clean Ru(0001), surface Ru atom (bonded to 9 Ru, and to C of the adsorbate; 0.2 Å above the adsorbate-free surface's top heavy atom) beside intact adsorbed 1,3-dimethylimidazol-2-ylidene, surface coverage 0.99 nm⁻² / r2SCAN ΔSCF on r2SCAN+rVV10 geometries (remark: its lab check passed, but had no case like this) / Ru 3d5/2 binding energy (referenced to the Fermi level, calibrated to one measured line): 279.85 eV / ΔBE(Ru 3d5/2) vs. the substrate peak: -0.15 eV / initial-state contribution to the substrate-referenced ruthenium 3d5/2 binding-energy shift: -0.10 eV / final-state term of ΔE_B(Ru 3d5/2) relative to the substrate peak: -0.05 eV